{"formula": "IrNiSe4", "sg": "C2/m", "xc": "LDA", "remark": "doubtful: it includes the strain energy of another functional's geometry", "formation energy from the elements [eV atom⁻¹]": -0.2}
{"formula": "Ba2NiOsO6", "sg": "Fm-3m", "xc": "HSE06", "remark": "doubtful: the run may have ended in a false, metastable or unconverged electronic or spin state", "D(E) averaged from about 0.4 eV below to about 0.4 eV above E_F [states/eV per atom]": 0.308}
{"formula": "Mg3BN3 (magnesium boron nitride)", "sg": "P4/mmm, no. 123", "case": "Lu substituting for Mg (LuMg) (4-fold site), 1 of 12 replaced", "xc": "LAK", "remark": "doubtful: it includes the strain energy of another functional's geometry", "substitution energy [eV]": -0.4}
{"formula": "full-Heusler MnCo2Si", "case": "Hf substituting for Co (HfCo), 1 of 16 replaced", "xc": "r²SCAN", "lattice parameter along the a axis [Å]": 5.662, "average distance from the dopant site to its 8 nearest neighbors [Å]": 2.596, "volumetric strain based on volume per atom [%]": 4.244}
{"formula": "Sr-Ca-La-Ir compound SrCa2LaIr", "sg": "P2/m, no. 10", "case": "Rh substituting for Ir (RhIr), 1 of 6 replaced", "xc": "r²SCAN", "lattice parameter along the a axis [Å]": 5.508, "lattice parameter b [Å]": 5.798, "lattice parameter c [Å]": 5.802, "average distance from the dopant site to its 6 nearest neighbors [Å]": 2.863, "volumetric strain based on volume per atom [%]": 0.057}
{"formula": "Hf2 S2 Se4 Zr1", "sg": "P3m1, no. 156", "case": "neutral S-site vacancy (VS) (next to 3 Zr), 36-atom supercell", "xc": "r²SCAN+rVV10", "remark": "doubtful: the moment doesn't fit the electron count, so bands are partly filled on this k-mesh", "total magnetic moment per cell [Bohr magnetons]": 1.798, "largest local spin magnetic moment μ_spin [Bohr magnetons]": 0.252}
{"formula": "ScInCrF6 (scandium indium chromium fluoride)", "sg": "C2, no. 5", "case": "(1 0 0)-oriented surface, slab thickness = 11.6 Å", "xc": "r²SCAN", "largest local spin magnetic moment μ_spin [Bohr magnetons]": 3.226}
{"formula": "Hf4Ir4Co4Zn3In", "sg": "P-43m", "xc": "r²SCAN", "net magnetization [μ_B/atom]": 0.1}